Compound & Space group & Functional & Largest spin moment on one atom [μB] \\
\hline
Ni2BiAsO6 & Cmcm, No. 63 & r2SCAN & 1.670 \\
Eu3FeO & Pm-3m, No. 221 & PBE & 6.520 \\